Simulation summary

The point defect N(S) in zincblende CdS was studied in DFT-r2SCAN (remark: this charge state isn't settled), where its nearest-neighbour N–S distance, charge state +3 equals 1.57 Å, its N off-site displacement, q = +3 equals 1.04 Å, its nearest-neighbour N–S distance, charge state +2 equals 1.66 Å, its N off-site displacement, q = +2 equals 1.29 Å, its nearest-neighbour N–Cd distance, charge state 0 equals 2.23 Å and its N off-site displacement, q = 0 equals 0.07 Å.